r2SCAN with HSE06 band edges gives a Se antisite on the Ga site in calcium selenogallate (Fddd) (Wyckoff site 32h, x = 0.08, y = 0.3, z = 0.25) a (3+/1+) CTL above the VBM of 0.20 eV, a (3+/1+) CTL below the CBM of 2.84 eV, a (1-/3-) CTL above the VBM of 2.35 eV and a (1-/3-) CTL below the CBM of 0.68 eV.
HSE06 predicts that N on O's site in cotunnite HfO2 (Pnma) (site 4c at 0.48 0.25 0.84) (remark: further charges may be stable) has a (3+/1+) CTL above the VBM of 1.52 eV, a (3+/1+) CTL below the CBM of 3.46 eV, a (1+/1-) CTL above the VBM of 1.80 eV and a (1+/1-) CTL below the CBM of 3.17 eV.